r2SCAN gives the (010) orthorhombic CaIr₂B₂ surface [Fddd] (6.9 Å thick layer) a surface energy of 2.0 J/m². PBEsol gives the (10-11) surface of La2Pd6Zn [P-3m1] (7.6 Å film) a surface energy of 1.4 J/m². r2SCAN predicts that the (112̄0) hexagonal FrScSe₂ surface [P6₃/mmc] (6.0 Å thick layer) has a surface energy of 0.4 J/m². LDA predicts that the (100) tetragonal CaIrNiP₂ surface [I4̄m2] (9.9 Å thick layer) (remark: doubtful: it includes the strain energy of another functional's geometry) has a surface energy of 1.3 J/m². PET-MAD-S 1.6 (machine-learned potential) predicts that the (100) surface of Cs2Te3 [Immm] (4.4 Å film) has a surface energy of 0.1 J/m². LDA gives the (110) surface of La2H5 [I41/amd] (7.8 Å film) (remark: doubtful: it includes the strain energy of another functional's geometry) a surface energy of 1.0 J/m². HISS gives the (010) monoclinic PdAgS₄ surface [P2/c] (11.6 Å thick layer) (remark: doubtful: it includes the strain energy of another functional's geometry) a surface energy of 0.1 J/m². LDA predicts that the (0001) trigonal ScAl₂Si₂ surface [P3̄m1] (12.3 Å thick layer) has a surface energy of 1.1 J/m².